r²SCAN+U predicts that Cu3VO3 (C2/m) has a ΔEf of -1.25 eV/atom.